Formula  Space group  System  Functional  ²⁷Al CQ [MHz]  Local spin population from Voronoi analysis [electrons]
wurtzite AlN  P63mc  Ge on Al's site next to a vacancy of N, charge -3, spin 1/2, about Cs symmetry, nucleus: Al with 4 N at 1.81 to 1.94 Å, 3.27 Å from the atom with the most spin, mean of 2 alike  r2SCAN on HSE06 geometries  -9.70  -0.001